Calculated properties

crystal  symmetry  system  theory  result
C1 N1 Nb1 Ta1  Pmm2, no. 25  -1.2% biaxial strain parallel to (010)  PBEsol  lowest optical-branch frequency at the BZ center (negative for an imaginary mode) 171.3 1/cm
As2 Sn2 Sr1  R3̄m, no. 166  -  revPBE+D3(BJ)  lowest optical-branch frequency at the BZ center (negative for an imaginary mode) 70.83 1/cm
cubic Laves phase HfV₂  -  -  PBEsol  lowest optical-branch frequency at the BZ center (negative for an imaginary mode) -37.09 1/cm
K2 Nb1 O6 Ta1  P4/mmm, no. 123  +3% [100] uniaxial strain  PET-OMat-S (machine-learned potential)  lowest optical-branch frequency at the BZ center (negative for an imaginary mode) -310.3 1/cm
carbon  -  2D sheet  PBE+D3(BJ)  lowest optical-branch frequency at the BZ center (negative for an imaginary mode) 875.2 1/cm
wurtzite aluminium phosphide  -  -3.6% equibiaxial strain in (112̄0), other strain components zero  MACE-MPA-0+D3(BJ) (machine-learned potential)  lowest optical-branch frequency at the BZ center (negative for an imaginary mode) 86.07 1/cm
Ge1 O4 Si1  F4̄3m, no. 216  -  PBE  lowest optical-branch frequency at the BZ center (negative for an imaginary mode) -129.6 1/cm; direction-averaged optical dielectric constant 2.178; static refractive index n(0) averaged over directions 1.476; linear birefringence (e-ray index minus o-ray index) 0.000
Br3 Cl3 Cs1 Pt1 Tl1  R3m, no. 160  -  PBE  lowest optical-branch frequency at the BZ center (negative for an imaginary mode) 11.49 1/cm; direction-averaged optical dielectric constant 3.683
O8 Si1 Sn1 Zr2  Pmmm, no. 47  -  PBEsol  lowest optical-branch frequency at the BZ center (negative for an imaginary mode) -117.3 1/cm; direction-averaged optical dielectric constant 4.656; static refractive index n(0) averaged over directions 2.158
ZrPtS4  -  sheet, +1% uniaxial strain in its plane, at right angles to a shortest lattice vector  SevenNet-0 (machine-learned potential)  lowest optical-branch frequency at the BZ center (negative for an imaginary mode) 37.23 1/cm
hcp platinum  -  -  MACE-MPA-0 (machine-learned potential)  lowest optical-branch frequency at the BZ center (negative for an imaginary mode) -27.09 1/cm
magnesium antimonate  Cmmm, no. 65  -  PBE  lowest optical-branch frequency at the BZ center (negative for an imaginary mode) 110.7 1/cm